{"formula": "Al1 Ru1", "sg": "Pm-3m", "case": "freestanding 0.42-nm-thick (110)-oriented thin film, 2 atomic layers, 300 K, current along [001]", "xc": "r²SCAN", "remark": "not checked against measurements", "ballistic conductance normalised to width [G₀/nm]": 5.06, "Sharvin conductance per unit area [×10¹⁵ S/m²]": 0.930, "area-normalized ballistic conductance relative to bulk": 0.734, "conductivity relative to bulk at the same constant relaxation time": 0.503}
{"formula": "PtAl", "sg": "P213", "case": "free-standing 1.46 nm thick (100) film, 12 atomic layers, both faces Al/Pt-terminated and cut 0.92 Å above the next Al/Pt layer, 300 K, current along the less conductive in-plane <100> axis", "xc": "PBEsol + non-self-consistent spin-orbit coupling on rescaled r2SCAN geometries", "remark": "not checked against measurements", "ballistic conductance normalised to width [G₀/nm]": 4.57, "Sharvin conductance per unit area [×10¹⁵ S/m²]": 0.242, "area-normalized ballistic conductance relative to bulk": 1.23, "conductivity relative to bulk at the same constant relaxation time": 1.21}
{"formula": "Mo1 P1", "sg": "P-6m2", "case": "freestanding 0.48-nm-thick (0001)-oriented thin film, 3 atomic layers, both faces P-terminated, 300 K, current along [11-20]", "xc": "RPBE on rescaled r2SCAN geometries", "remark": "not checked against measurements; a lower magnetic state may have been missed", "width-normalised ballistic conductance for a chemical potential shift of -0.2 eV [G₀/nm]": 8.11, "width-normalised ballistic conductance for a chemical potential shift of -0.1 eV [G₀/nm]": 7.89, "width-normalised ballistic conductance for a chemical potential shift of +0.1 eV [G₀/nm]": 7.90, "width-normalised ballistic conductance for a chemical potential shift of +0.2 eV [G₀/nm]": 8.01}
{"formula": "Al3 Sc1", "sg": "Pm-3m", "case": "freestanding 1.88-nm-thick (110)-oriented thin film, 13 atomic layers, both faces Al-terminated, 300 K, current along [1-10]", "xc": "PBEsol on rescaled r2SCAN geometries", "remark": "not checked against measurements", "ballistic conductance normalised to width [G₀/nm]": 10.1, "Sharvin conductance per unit area [×10¹⁵ S/m²]": 0.417, "area-normalized ballistic conductance relative to bulk": 0.724, "conductivity relative to bulk at the same constant relaxation time": 0.433}
{"formula": "Ag", "sg": "Fm-3m", "case": "free-standing 0.41 nm thick (100) film, 2 atomic layers, 300 K, current along [001]", "xc": "PBEsol on rescaled r2SCAN geometries", "remark": "not checked against measurements", "width-normalised ballistic conductance for a chemical potential shift of -0.2 eV [G₀/nm]": 5.18, "width-normalised ballistic conductance for a chemical potential shift of -0.1 eV [G₀/nm]": 5.30, "width-normalised ballistic conductance for a chemical potential shift of +0.1 eV [G₀/nm]": 5.50, "width-normalised ballistic conductance for a chemical potential shift of +0.2 eV [G₀/nm]": 5.60}
{"formula": "Co1 Si2", "sg": "Fm-3m", "case": "freestanding 0.51-nm-thick (111)-oriented thin film, 5 atomic layers, both faces Si-terminated and cut 1.53 Å above the next Si layer, 300 K, current along [10-1]", "xc": "PBEsol on rescaled r2SCAN geometries", "remark": "not checked against measurements", "ballistic conductance normalised to width [G₀/nm]": 6.52, "Sharvin conductance per unit area [×10¹⁵ S/m²]": 0.988, "area-normalized ballistic conductance relative to bulk": 1.23, "conductivity relative to bulk at the same constant relaxation time": 0.998}
{"formula": "Ru1 Si1", "sg": "Pm-3m", "case": "freestanding 0.21-nm-thick (110)-oriented thin film, 1 atomic layer, 300 K, current along [1-10]", "xc": "RPBE on rescaled r2SCAN geometries", "remark": "not checked against measurements", "ballistic conductance normalised to width [G₀/nm]": 3.92, "Sharvin conductance per unit area [×10¹⁵ S/m²]": 1.46, "area-normalized ballistic conductance relative to bulk": 3.30, "conductivity relative to bulk at the same constant relaxation time": 2.93, "relative contribution of the majority spin channel to the total ballistic conductance [%]": 53}
{"formula": "Al", "sg": "Fm-3m", "case": "free-standing 0.69 nm thick (111) film, 3 atomic layers, with 7.3 N atoms/nm² adsorbed in an ordered layer on the top face, 300 K, current along [1-21]", "xc": "RPBE on rescaled r2SCAN geometries", "remark": "not checked against measurements", "width-normalised ballistic conductance for a chemical potential shift of -0.2 eV [G₀/nm]": 8.66, "width-normalised ballistic conductance for a chemical potential shift of -0.1 eV [G₀/nm]": 8.59, "width-normalised ballistic conductance for a chemical potential shift of +0.1 eV [G₀/nm]": 8.07, "width-normalised ballistic conductance for a chemical potential shift of +0.2 eV [G₀/nm]": 8.34}
{"formula": "Al1 Ni1", "sg": "Pm-3m", "case": "freestanding 1.29-nm-thick (100)-oriented thin film, 9 atomic layers, both faces Al-terminated, with 6.1 N atoms/nm² adsorbed in an ordered layer on the top face, 300 K, current along [010]", "xc": "PBEsol on rescaled r2SCAN geometries", "remark": "not checked against measurements", "width-normalised ballistic conductance for a chemical potential shift of -0.2 eV [G₀/nm]": 13.8, "width-normalised ballistic conductance for a chemical potential shift of -0.1 eV [G₀/nm]": 13.3, "width-normalised ballistic conductance for a chemical potential shift of +0.1 eV [G₀/nm]": 13.9, "width-normalised ballistic conductance for a chemical potential shift of +0.2 eV [G₀/nm]": 14.7}
{"formula": "Ni1 Si2", "sg": "Fm-3m", "case": "freestanding 0.62-nm-thick (111)-oriented thin film, 6 atomic layers, both faces Si-terminated and cut 0.78 Å above the next Ni layer, with 8 Cl atoms/nm² adsorbed in an ordered layer on the top face, 300 K, current along [10-1]", "xc": "RPBE on rescaled r2SCAN geometries", "remark": "not checked against measurements", "width-normalised ballistic conductance for a chemical potential shift of -0.2 eV [G₀/nm]": 6.52, "width-normalised ballistic conductance for a chemical potential shift of -0.1 eV [G₀/nm]": 6.96, "width-normalised ballistic conductance for a chemical potential shift of +0.1 eV [G₀/nm]": 3.69, "width-normalised ballistic conductance for a chemical potential shift of +0.2 eV [G₀/nm]": 3.42}
{"formula": "RhAl", "sg": "Pm-3m", "case": "free-standing 1.47 nm thick (110) film, 7 atomic layers, 300 K, current along [001]", "xc": "r²SCAN", "remark": "not checked against measurements", "ballistic conductance normalised to width [G₀/nm]": 11.0, "Sharvin conductance per unit area [×10¹⁵ S/m²]": 0.579, "area-normalized ballistic conductance relative to bulk": 1.23, "conductivity relative to bulk at the same constant relaxation time": 1.06}
{"formula": "Au", "sg": "Fm-3m", "case": "freestanding 0.71-nm-thick (111)-oriented thin film, 3 atomic layers, 300 K, current along [1-21]", "xc": "PBEsol + non-self-consistent spin-orbit coupling on rescaled r2SCAN geometries", "remark": "not checked against measurements", "width-normalised ballistic conductance for a chemical potential shift of -0.2 eV [G₀/nm]": 7.84, "width-normalised ballistic conductance for a chemical potential shift of -0.1 eV [G₀/nm]": 8.22, "width-normalised ballistic conductance for a chemical potential shift of +0.1 eV [G₀/nm]": 8.50, "width-normalised ballistic conductance for a chemical potential shift of +0.2 eV [G₀/nm]": 8.43}
{"formula": "W", "sg": "Im-3m", "case": "freestanding 1.75-nm-thick (100)-oriented thin film, 11 atomic layers, 300 K, current along [001]", "xc": "PBEsol + non-self-consistent spin-orbit coupling on rescaled r2SCAN geometries", "remark": "not checked against measurements", "width-normalised ballistic conductance for a chemical potential shift of -0.2 eV [G₀/nm]": 14.2, "width-normalised ballistic conductance for a chemical potential shift of -0.1 eV [G₀/nm]": 13.2, "width-normalised ballistic conductance for a chemical potential shift of +0.1 eV [G₀/nm]": 13.0, "width-normalised ballistic conductance for a chemical potential shift of +0.2 eV [G₀/nm]": 14.4}
{"formula": "Si2 Ta1", "sg": "P6222", "case": "freestanding 0.44-nm-thick (0001)-oriented thin film, 2 atomic layers, 300 K, current along [10-10]", "xc": "RPBE on rescaled r2SCAN geometries", "remark": "not checked against measurements", "width-normalised ballistic conductance for a chemical potential shift of -0.2 eV [G₀/nm]": 3.95, "width-normalised ballistic conductance for a chemical potential shift of -0.1 eV [G₀/nm]": 4.64, "width-normalised ballistic conductance for a chemical potential shift of +0.1 eV [G₀/nm]": 4.52, "width-normalised ballistic conductance for a chemical potential shift of +0.2 eV [G₀/nm]": 3.88}
{"formula": "NiSi", "sg": "Pnma", "case": "free-standing 1.17 nm thick (010) film, 7 atomic layers, with 3.5 N atoms/nm² adsorbed in an ordered layer on the top face, 300 K, current along [100]", "xc": "RPBE on rescaled r2SCAN geometries", "remark": "not checked against measurements", "ballistic conductance normalised to width [G₀/nm]": 6.66, "Sharvin conductance per unit area [×10¹⁵ S/m²]": 0.435, "area-normalized ballistic conductance relative to bulk": 0.682, "conductivity relative to bulk at the same constant relaxation time": 0.432, "ballistic conductance normalised by that of the bare film for the same transport direction": 0.746}
{"formula": "Mo", "sg": "Im-3m", "case": "free-standing 1.12 nm thick (110) film, 5 atomic layers, with 7.1 F atoms/nm² adsorbed in an ordered layer on the top face, 300 K, current along [001]", "xc": "PBEsol on rescaled r2SCAN geometries", "remark": "not checked against measurements", "ballistic conductance normalised to width [G₀/nm]": 16.0, "Sharvin conductance per unit area [×10¹⁵ S/m²]": 1.12, "area-normalized ballistic conductance relative to bulk": 0.853, "conductivity relative to bulk at the same constant relaxation time": 0.643, "ballistic conductance normalised by that of the bare film for the same transport direction": 0.780}
{"formula": "N1 Ta1", "sg": "P-6m2", "case": "freestanding 2.16-nm-thick (0001)-oriented thin film, 15 atomic layers, both faces Ta-terminated, 300 K, current along [1-100]", "xc": "RPBE on rescaled r2SCAN geometries", "remark": "not checked against measurements; functionals differ widely on its moments", "width-normalised ballistic conductance for a chemical potential shift of -0.2 eV [G₀/nm]": 11.8, "width-normalised ballistic conductance for a chemical potential shift of -0.1 eV [G₀/nm]": 10.9, "width-normalised ballistic conductance for a chemical potential shift of +0.1 eV [G₀/nm]": 7.41, "width-normalised ballistic conductance for a chemical potential shift of +0.2 eV [G₀/nm]": 5.79}
{"formula": "Ir", "sg": "Fm-3m", "case": "freestanding 0.68-nm-thick (110)-oriented thin film, 5 atomic layers, 300 K, current along [001]", "xc": "PBEsol on rescaled r2SCAN geometries", "remark": "not checked against measurements; functionals differ widely on its moments", "ballistic conductance normalised to width [G₀/nm]": 13.2, "Sharvin conductance per unit area [×10¹⁵ S/m²]": 1.51, "area-normalized ballistic conductance relative to bulk": 0.734, "conductivity relative to bulk at the same constant relaxation time": 0.346}
{"formula": "Cu", "sg": "Fm-3m", "case": "freestanding 0.72-nm-thick (100)-oriented thin film, 4 atomic layers, with 7.8 F atoms/nm² adsorbed in an ordered layer on the top face, 300 K, current along [001]", "xc": "r²SCAN", "remark": "not checked against measurements", "ballistic conductance normalised to width [G₀/nm]": 5.70, "Sharvin conductance per unit area [×10¹⁵ S/m²]": 0.618, "area-normalized ballistic conductance relative to bulk": 0.558, "conductivity relative to bulk at the same constant relaxation time": 0.365, "ballistic conductance normalised by that of the bare film for the same transport direction": 0.551}
{"formula": "Rh", "sg": "Fm-3m", "case": "freestanding 0.67-nm-thick (110)-oriented thin film, 5 atomic layers, with 9.8 O atoms/nm² adsorbed in an ordered layer on the top face, 300 K, current along [1-10]", "xc": "RPBE on rescaled r2SCAN geometries", "remark": "not checked against measurements; functionals differ widely on its moments", "width-normalised ballistic conductance for a chemical potential shift of -0.2 eV [G₀/nm]": 13.3, "width-normalised ballistic conductance for a chemical potential shift of -0.1 eV [G₀/nm]": 12.4, "width-normalised ballistic conductance for a chemical potential shift of +0.1 eV [G₀/nm]": 10.3, "width-normalised ballistic conductance for a chemical potential shift of +0.2 eV [G₀/nm]": 10.1}
{"formula": "Mo2 N1", "sg": "I41/amd", "case": "freestanding 0.43-nm-thick (100)-oriented thin film, 2 atomic layers, 300 K, current along [001]", "xc": "r²SCAN", "remark": "not checked against measurements", "width-normalised ballistic conductance for a chemical potential shift of -0.2 eV [G₀/nm]": 4.30, "width-normalised ballistic conductance for a chemical potential shift of -0.1 eV [G₀/nm]": 5.28, "width-normalised ballistic conductance for a chemical potential shift of +0.1 eV [G₀/nm]": 5.02, "width-normalised ballistic conductance for a chemical potential shift of +0.2 eV [G₀/nm]": 4.18}
{"formula": "Os", "sg": "P63/mmc", "case": "freestanding 1.08-nm-thick (0001)-oriented thin film, 5 atomic layers, 300 K, current along [1-100]", "xc": "r²SCAN", "remark": "not checked against measurements", "width-normalised ballistic conductance for a chemical potential shift of -0.2 eV [G₀/nm]": 19.5, "width-normalised ballistic conductance for a chemical potential shift of -0.1 eV [G₀/nm]": 20.4, "width-normalised ballistic conductance for a chemical potential shift of +0.1 eV [G₀/nm]": 21.8, "width-normalised ballistic conductance for a chemical potential shift of +0.2 eV [G₀/nm]": 21.8}
{"formula": "PtSi", "sg": "Pnma", "case": "free-standing 0.18 nm thick (010) film, 1 atomic layer, 300 K, current along [100]", "xc": "r²SCAN", "remark": "not checked against measurements; as cut, the layer is separate chains rather than a bonded sheet; partly reconstructed from the ideal cut; very sensitive to the Fermi level", "width-normalised ballistic conductance for a chemical potential shift of -0.2 eV [G₀/nm]": 1.48, "width-normalised ballistic conductance for a chemical potential shift of -0.1 eV [G₀/nm]": 1.02, "width-normalised ballistic conductance for a chemical potential shift of +0.1 eV [G₀/nm]": 0.497, "width-normalised ballistic conductance for a chemical potential shift of +0.2 eV [G₀/nm]": 0.745}
{"formula": "P1 Ta1", "sg": "I41md", "case": "freestanding 0.66-nm-thick (100)-oriented thin film, 4 atomic layers, 300 K, current along [001]", "xc": "PBEsol on rescaled r2SCAN geometries", "remark": "not checked against measurements", "ballistic conductance normalised to width [G₀/nm]": 1.96, "Sharvin conductance per unit area [×10¹⁵ S/m²]": 0.229, "area-normalized ballistic conductance relative to bulk": 9.50, "conductivity relative to bulk at the same constant relaxation time": 7.03}
{"formula": "As1 Nb1", "sg": "I41md", "case": "freestanding 1.18-nm-thick (001)-oriented thin film, 8 atomic layers, unlike faces with the top one Nb-terminated, with 8.3 N atoms/nm² adsorbed in an ordered layer on the top face, 300 K, current along the less conductive in-plane <100> axis", "xc": "r²SCAN", "remark": "not checked against measurements", "width-normalised ballistic conductance for a chemical potential shift of -0.2 eV [G₀/nm]": 6.67, "width-normalised ballistic conductance for a chemical potential shift of -0.1 eV [G₀/nm]": 6.59, "width-normalised ballistic conductance for a chemical potential shift of +0.1 eV [G₀/nm]": 3.80, "width-normalised ballistic conductance for a chemical potential shift of +0.2 eV [G₀/nm]": 3.01}
{"formula": "Al1 Ti1", "sg": "P4/mmm", "case": "freestanding 0.23-nm-thick (111)-oriented thin film, indices of the four-atom cell, 1 atomic layer, 300 K, current along [1-10]", "xc": "RPBE on rescaled r2SCAN geometries", "remark": "not checked against measurements", "width-normalised ballistic conductance for a chemical potential shift of -0.2 eV [G₀/nm]": 3.57, "width-normalised ballistic conductance for a chemical potential shift of -0.1 eV [G₀/nm]": 3.78, "width-normalised ballistic conductance for a chemical potential shift of +0.1 eV [G₀/nm]": 4.42, "width-normalised ballistic conductance for a chemical potential shift of +0.2 eV [G₀/nm]": 4.92}
{"formula": "Mo1 Si2", "sg": "I4/mmm", "case": "freestanding 0.59-nm-thick (101)-oriented thin film, 6 atomic layers, both faces Si-terminated and cut 0.99 Å above the next Mo layer, with 7.4 O atoms/nm² adsorbed in an ordered layer on the top face, 300 K, current along [1-1-1]", "xc": "PBEsol on rescaled r2SCAN geometries", "remark": "not checked against measurements", "width-normalised ballistic conductance for a chemical potential shift of -0.2 eV [G₀/nm]": 3.53, "width-normalised ballistic conductance for a chemical potential shift of -0.1 eV [G₀/nm]": 4.70, "width-normalised ballistic conductance for a chemical potential shift of +0.1 eV [G₀/nm]": 2.83, "width-normalised ballistic conductance for a chemical potential shift of +0.2 eV [G₀/nm]": 2.92}
{"formula": "Ru", "sg": "P63/mmc", "case": "freestanding 1.71-nm-thick (0001)-oriented thin film, 8 atomic layers, with 7.9 F atoms/nm² adsorbed in an ordered layer on the top face, 300 K, current along [1-100]", "xc": "PBEsol on rescaled r2SCAN geometries", "remark": "not checked against measurements", "ballistic conductance normalised to width [G₀/nm]": 30.6, "Sharvin conductance per unit area [×10¹⁵ S/m²]": 1.40, "area-normalized ballistic conductance relative to bulk": 0.986, "conductivity relative to bulk at the same constant relaxation time": 0.775, "ballistic conductance normalised by that of the bare film for the same transport direction": 0.916}
{"formula": "Co", "sg": "Fm-3m", "case": "freestanding 0.8-nm-thick (111)-oriented thin film, 4 atomic layers, 300 K, current along [1-21]", "xc": "RPBE on rescaled PBEsol geometries", "remark": "not checked against measurements; a lower magnetic state may have been missed", "width-normalised ballistic conductance for a chemical potential shift of -0.2 eV [G₀/nm]": 13.1, "width-normalised ballistic conductance for a chemical potential shift of -0.1 eV [G₀/nm]": 12.0, "width-normalised ballistic conductance for a chemical potential shift of +0.1 eV [G₀/nm]": 12.6, "width-normalised ballistic conductance for a chemical potential shift of +0.2 eV [G₀/nm]": 13.6}
{"formula": "Al3 Ti1", "sg": "I4/mmm", "case": "freestanding 0.69-nm-thick (112)-oriented thin film, D022 structure, 3 atomic layers, 300 K, current along [1-10]", "xc": "r²SCAN", "remark": "not checked against measurements; magnetic here, unlike the bulk, perhaps spuriously; functionals differ widely on its moments", "width-normalised ballistic conductance for a chemical potential shift of -0.2 eV [G₀/nm]": 4.35, "width-normalised ballistic conductance for a chemical potential shift of -0.1 eV [G₀/nm]": 3.50, "width-normalised ballistic conductance for a chemical potential shift of +0.1 eV [G₀/nm]": 3.25, "width-normalised ballistic conductance for a chemical potential shift of +0.2 eV [G₀/nm]": 3.57}
{"formula": "Al1 Ir1", "sg": "Pm-3m", "case": "freestanding 1.95-nm-thick (100)-oriented thin film, 13 atomic layers, both faces Al-terminated, 300 K, current along [011]", "xc": "PBEsol on rescaled r2SCAN geometries", "remark": "not checked against measurements; the relaxation wasn't fully converged", "width-normalised ballistic conductance for a chemical potential shift of -0.2 eV [G₀/nm]": 9.01, "width-normalised ballistic conductance for a chemical potential shift of -0.1 eV [G₀/nm]": 9.37, "width-normalised ballistic conductance for a chemical potential shift of +0.1 eV [G₀/nm]": 11.6, "width-normalised ballistic conductance for a chemical potential shift of +0.2 eV [G₀/nm]": 13.8}
{"formula": "TaAs", "sg": "I41md", "case": "free-standing 1.12 nm thick (112) film, 10 atomic layers, unlike faces with the top one Ta-terminated, 300 K, current along [11-1]", "xc": "PBEsol on rescaled r2SCAN geometries", "remark": "not checked against measurements; functionals differ widely on its moments", "width-normalised ballistic conductance for a chemical potential shift of -0.2 eV [G₀/nm]": 3.10, "width-normalised ballistic conductance for a chemical potential shift of -0.1 eV [G₀/nm]": 4.07, "width-normalised ballistic conductance for a chemical potential shift of +0.1 eV [G₀/nm]": 3.51, "width-normalised ballistic conductance for a chemical potential shift of +0.2 eV [G₀/nm]": 2.43}